Computed values

Q: What does DFT-PBEsol give for a F interstitial in rhombohedral perovskite lanthanum aluminate (most stable configuration on the diffusion path) (remark: rough, as the host's stress is far from linear; a rival form or path lies close; depends on the cell's size; not checked against measurements)?
A: The lowest eigenvalue of the elastic dipole tensor in charge state -1, with the Fermi level at the VBM (positive for lattice expansion) is 4.1 eV, the intermediate principal value of the force dipole tensor (elastic dipole, positive for dilation of the crystal) in the -1 charge state, E<sub>F</sub> at the valence band top is 5.8 eV and the largest elastic dipole eigenvalue at charge -1, Fermi energy at the valence-band maximum (positive if the lattice expands) is 40.2 eV.

Task: estimate the DFT-PBEsol result for a substitutional Be atom in hcp cobalt in P6<sub>3</sub>/mmc (remark: the same calculation in RPBE missed its lab check).
Answer: lowest eigenvalue of the elastic dipole tensor (positive for lattice expansion) -3.9 eV, middle principal value of the elastic dipole tensor P<sub>ij</sub> (positive = expands the crystal) -3.9 eV and elastic dipole tensor, max. principal value (> 0 for expansion) -3.8 eV

Q: What does RPBE give for a P-on-Si substitution next to a Si-site vacancy in fluorite-type cobalt disilicide in Fm-3m (most stable configuration on the diffusion path) (remark: not checked against measurements)?
A: The lowest eigenvalue of the elastic dipole tensor (positive for lattice expansion) is -7.3 eV, the middle principal value of the elastic dipole tensor P<sub>ij</sub> (positive = expands the crystal) is -6.6 eV and the elastic dipole tensor, max. principal value (> 0 for expansion) is -5.7 eV.

Q: What does DFT-r2SCAN give for a B-on-Ga substitution next to an As-site vacancy in zinc-blende gallium arsenide in F-43m (lowest-energy configuration for each charge state)?
A: The lowest eigenvalue of the elastic dipole tensor in charge state +1, with the Fermi level at the VBM (positive for lattice expansion) is -19.7 eV, the intermediate principal value of the force dipole tensor (elastic dipole, positive for dilation of the crystal) in the +1 charge state, E<sub>F</sub> at the valence band top is -10.3 eV and the largest elastic dipole eigenvalue at charge +1, Fermi energy at the valence-band maximum (positive if the lattice expands) is -1.6 eV.